According to r2SCAN+rVV10, C₃₂H₂₀B₂F₂₀P₂ (P1̄, No. 2) has a C 2p orbital occupancy per atom of 2.6, a centroid of the occupied C 2p PDOS (E_VBM = 0) of -5.09 eV, a H 1s orbital occupancy per atom of 0.7, a centroid of the occupied H 1s PDOS (E_VBM = 0) of -4.82 eV, a B 2p orbital occupancy per atom of 2.3 and a centroid of the occupied B 2p PDOS (E_VBM = 0) of -3.27 eV.
According to r2SCAN, Ga₂GeS (I4̄2d, No. 122) has a Ga 4s orbital occupancy per atom of 1.1, a centroid of the occupied Ga 4s PDOS (E_VBM = 0) of -6.40 eV, a Ga 4p orbital occupancy per atom of 1.7, a Ge 4s orbital occupancy per atom of 1.2, a centroid of the occupied Ge 4s PDOS (E_VBM = 0) of -8.36 eV and a Ge 4p orbital occupancy per atom of 3.0.
According to r2SCAN, Be₂RbP₃O₁₀ (C2/c, No. 15) has a Rb 4p orbital occupancy per atom of 6.0, a centroid of the occupied Rb 4p PDOS (E_VBM = 0) of -7.83 eV, a P 3p orbital occupancy per atom of 1.1, a centroid of the occupied P 3p PDOS (E_VBM = 0) of -5.38 eV, an O 2p orbital occupancy per atom of 5.0 and a centroid of the occupied O 2p PDOS (E_VBM = 0) of -2.86 eV.
According to r2SCAN, SnCu₃La₂ (Fmmm, No. 69) has a Sn 5s orbital occupancy per atom of 1.4, a DOS-weighted average of E − E_F over occupied Sn 5s states of -7.41 eV, a Sn 5p orbital occupancy per atom of 3.2 and a DOS-weighted average of E − E_F over occupied Sn 5p states of -1.98 eV.
According to r2SCAN, Pt₅CaAs₂ (Immm, No. 71) has a Pt 5d orbital occupancy per atom of 9.0, a DOS-weighted average of E − E_F over occupied Pt 5d states of -3.61 eV, an As 4s orbital occupancy per atom of 1.7, a DOS-weighted average of E − E_F over occupied As 4s states of -12.60 eV, an As 4p orbital occupancy per atom of 3.6 and a DOS-weighted average of E − E_F over occupied As 4p states of -5.53 eV.
According to r2SCAN, EuBi3V4O16 (P-4m2) has a Eu 5d orbital occupancy per atom of 1.1, a centroid of the occupied Eu 5d PDOS (E_VBM = 0) of -2.93 eV, a Eu 4f orbital occupancy per atom of 6.2, a centroid of the occupied Eu 4f PDOS (E_VBM = 0) of -1.00 eV, a Bi 6s orbital occupancy per atom of 1.8 and a centroid of the occupied Bi 6s PDOS (E_VBM = 0) of -7.54 eV.
According to r2SCAN, Rb₂Mo₃O₁₂Se (P6₃, No. 173) has an O 2p orbital occupancy per atom of 4.8 and a centroid of the occupied O 2p PDOS (E_VBM = 0) of -2.35 eV.
According to r2SCAN, Zn₁₁Ba₃ (Immm, No. 71) has a Ba 5p orbital occupancy per atom of 6.0, a DOS-weighted average of E − E_F over occupied Ba 5p states of -13.87 eV, a Zn 3d orbital occupancy per atom of 10 and a DOS-weighted average of E − E_F over occupied Zn 3d states of -7.51 eV.
According to r2SCAN+rVV10, AcLi₂KSb₂ (P3̄m1, No. 164) has a K 3p orbital occupancy per atom of 6.0, a centroid of the occupied K 3p PDOS (E_VBM = 0) of -14.40 eV, an Ac 6d orbital occupancy per atom of 2.0, an Ac 5f orbital occupancy per atom of 0.4, a centroid of the occupied Ac 5f PDOS (E_VBM = 0) of -1.90 eV and a Sb 5s orbital occupancy per atom of 1.6.
At the r2SCAN+rVV10 level, K3HgI3 (R-3) shows a K 3p orbital occupancy per atom of 6.0, a centroid of the occupied K 3p PDOS (E_VBM = 0) of -12.85 eV, a Hg 5d orbital occupancy per atom of 10, a centroid of the occupied Hg 5d PDOS (E_VBM = 0) of -4.79 eV, an I 5p orbital occupancy per atom of 5.8 and a centroid of the occupied I 5p PDOS (E_VBM = 0) of -1.01 eV.
According to r2SCAN, Ir₃FeCe₂Si₄ (P4̄m2, No. 115) has a Ce 5d orbital occupancy per atom of 2.4, a DOS-weighted average of E − E_F over occupied Ce 5d states of -3.09 eV, a Ce 4f orbital occupancy per atom of 1.1, a DOS-weighted average of E − E_F over occupied Ce 4f states of -0.57 eV, a Fe 3d orbital occupancy per atom of 7.0 and a DOS-weighted average of E − E_F over occupied Fe 3d states of -1.70 eV.
According to r2SCAN+U, PdCoSm₂O₆ (P2₁/c, No. 14) has a Sm 5d orbital occupancy per atom of 1.2, a centroid of the occupied Sm 5d PDOS (E_VBM = 0) of -3.51 eV, a Co 3d orbital occupancy per atom of 7.1, a centroid of the occupied Co 3d PDOS (E_VBM = 0) of -2.89 eV, a Pd 4d orbital occupancy per atom of 7.9 and a centroid of the occupied Pd 4d PDOS (E_VBM = 0) of -3.93 eV.
At the r2SCAN level, Pd₂GdSi₂ (I4/mmm, No. 139) shows a Si 3p orbital occupancy per atom of 2.9 and a DOS-weighted average of E − E_F over occupied Si 3p states of -3.58 eV.
At the r2SCAN+rVV10 level, Pd₂TaTe₃ (P2₁/m, No. 11) shows a Te 5p orbital occupancy per atom of 4.2 and a DOS-weighted average of E − E_F over occupied Te 5p states of -3.21 eV.
At the r2SCAN level, Ta₂MnTe₄ (C2/m, No. 12) shows a Mn 3d orbital occupancy per atom of 5.4, a DOS-weighted average of E − E_F over occupied Mn 3d states of -3.72 eV, a Ta 5d orbital occupancy per atom of 4.1, a DOS-weighted average of E − E_F over occupied Ta 5d states of -2.42 eV, a Te 5s orbital occupancy per atom of 1.8 and a DOS-weighted average of E − E_F over occupied Te 5s states of -11.85 eV.
According to r2SCAN, Ba4ScNb3O12 (Im-3m) has an O 2p orbital occupancy per atom of 5.0 and a DOS-weighted average of E − E_F over occupied O 2p states of -5.28 eV.